Formula; Functional; Shortest adatom–Cu bond length at the saddle point of the hop with the lowest activation energy [Å]; hTS of the easiest hop (zero at the clean surface's outermost atom) [Å]; q_Bader(TS), lowest-barrier hop [e]; Adatom local spin magnetic moment, magnitude, by Hirshfeld analysis at the saddle of the minimum-barrier hop [μB]
a single Ni adatom on Cu(111) under 1.5% of biaxial tension; r²SCAN+rVV10; 2.29; 1.76; 0.09; 1.09